Calculated properties

Formula & System & Functional & Remark & Transition level above valence band of amorphous InGaZnO4 (+5/0) [eV] & Transition level above valence band of amorphous InGaZnO4 (+5/-1) [eV] \\
\hline
N_O defect near the interface between amorphous SiO$_2$ and the amorphous InGaZnO$_4$ beneath it & 1.3 angstroms inside the InGaZnO$_4$ (amorphous) from interface 1 & TASK & one site in one model; includes a wider rearrangement of the stack; an unsure charge correction; the same calculation in HSE06 missed its lab check & 1.14 & 1.17 \\